First-principles data

* Cl substituting for W at the (211) twin boundary in C11b WSi2, substituting for W 1.5 Å from the boundary plane, one solute atom per 0.85 nm²: r²SCAN (remark: not checked against measurements; the solute relaxes over 1 Å off that site) energy change on moving the solute from a substitutional site in bulk WSi2 to the segregation site -2.35 eV